{"compound": "Al3 B1 N2 Sb2", "space_group": "Pm", "method": "rVV10", "density of states within about 0.2 eV of the Fermi level [states/eV per atom]": 0.262}
{"compound": "Cs2Cu2ZrTe4", "space_group": "P1", "method": "PBEsol", "volume [Å³ per atom]": 34}
{"compound": "CuNi", "space_group": "Pmma", "system": "on the lattice of CuPt", "method": "LDA", "magnetic moment [μB per atom]": 0.2}
{"compound": "MoOBr2", "space_group": "C2/m", "system": "+1.2% biaxial strain in the (100) plane", "method": "SG4", "density of states within about 0.2 eV of the Fermi level [states/eV per atom]": 0.406}
{"compound": "La2Rh4FeBi3", "space_group": "P-4m2", "method": "MACE-MPA-0 (machine-learned potential)", "remark": "not the ground state", "formation energy [eV per atom]": -0.5}
{"compound": "Ni9ZnSb2 (nickel zinc antimonide)", "space_group": "P4/mmm", "method": "vdW-DF2", "theoretical band gap [eV]": 0.0}
{"compound": "Cu2SnTe3 (copper tin telluride)", "space_group": "Imm2", "system": "at 2 GPa", "method": "PET-OMat-S (machine-learned potential)", "shear modulus (Hill average) [GPa]": 17.36, "Young's modulus (Hill average) [GPa]": 47.10, "Poisson's ratio (Hill average)": 0.357, "longitudinal speed of sound in a polycrystal [km/s]": 3.559, "transverse speed of sound in a polycrystal [km/s]": 1.680, "elastic Debye temperature [K]": 184.7}
{"compound": "Li2SrCrO4", "space_group": "I-42m", "method": "r²SCAN", "shear modulus (Hill average) [GPa]": 43.19, "Young's modulus (Hill average) [GPa]": 111.8, "elastic constant C11 [GPa]": 182.5, "elastic constant C12 [GPa]": 59.40, "elastic constant C13 [GPa]": 57.16, "elastic constant C33 [GPa]": 118.9}
{"compound": "Co1 Ge1 Ni3 Si1", "space_group": "P3m1", "system": "at 9 GPa", "method": "r²SCAN", "change in volume [%]": -3.731}
{"compound": "C6Cl6", "space_group": "P21/c", "method": "rVV10", "volume [Å³ per atom]": 18}
{"compound": "Ca2Au2Ag3 intermetallic", "space_group": "C2/m", "method": "PBEsol", "volume [Å³ per atom]": 21}
{"compound": "VFeCoRh intermetallic", "space_group": "Pmmm", "method": "PBEsol+DMFT", "largest lasting moment of a d shell in the paramagnet [μB]": 0.931, "largest instantaneous moment of a d shell [μB]": 2.010, "mass enhancement of the quasiparticles": 1.934}